Computed values

## PF₃-precovered Ir(111) (2.9 PF₃ per nm²) with adsorbed CH₃CHI, 1.03 nm² cell
rev-vdW-DF2 results
remark: an adsorbed state may be short-lived
net Bader charge on the adsorbate: 0.16 e
work function change on adsorption: -0.29 eV
highest harmonic wavenumber of the adsorbate: 3004 cm-1

## Mo(CH2CHCH2)Cp(CO)2 adsorbed on Mo(321) precovered with 10.8 NH per nm², 1.67 nm² cell
rev-vdW-DF2 results
remark: an adsorbed state may be short-lived; it may split as it lands
net Bader charge on the adsorbate: -0.07 e
work function change on adsorption: 0.20 eV
highest harmonic wavenumber of the adsorbate: 3153 cm-1

## hydrogen atom adsorbed on Co/Si-terminated CoSi (100) with a prior H coverage of 10.2 per nm², 1.56 nm² cell
rev-vdW-DF2 results
net Bader charge on the adsorbate: -0.13 e
work function change on adsorption: -0.04 eV
highest harmonic wavenumber of the adsorbate: 1944 cm-1

## RuOF₄ on Si-precovered Ru(0001) (11.8 Si/nm²), 1.02 nm² cell
rev-vdW-DF2 results
remark: the surface itself rearranges; an adsorbed state may be short-lived; it may split as it lands; the layer has a lower arrangement that the search missed
net Bader charge on the adsorbate: -3.43 e
work function change on adsorption: 0.96 eV
highest harmonic wavenumber of the adsorbate: 743 cm-1